Calculated properties

1. Cs1 Si1 (space group No. 142), biaxial ε_∥ = +0.75%, (100) plane: MACE-MPA-0 (machine-learned potential) ΔE vs. the undeformed cell 0.341 meV/atom, average of the two in-plane principal stresses (tension taken as positive) 0.183 GPa